DFT results

## C$_{2}$H$_{8}$IN in C2/m, P = 3 GPa
HSE06+D3(BJ) results
remark: without LO-TO splitting
maximum zone-center phonon frequency (no LO-TO splitting): 3197 cm^-1

## Ca1 Cu3 In1 S4 in Ama2
PET-OMat-S (machine-learned potential) results
remark: without LO-TO splitting
maximum zone-center phonon frequency (no LO-TO splitting): 349 cm^-1

## Al1 B1 N4 Y2 in P$\bar{6}$m2
SevenNet-0 (machine-learned potential) results
remark: without LO-TO splitting
maximum zone-center phonon frequency (no LO-TO splitting): 1212 cm^-1

## Au2 Cu1 Ge4 in R$\bar{3}$m
PET-OMat-S (machine-learned potential) results
remark: without LO-TO splitting
maximum zone-center phonon frequency (no LO-TO splitting): 216 cm^-1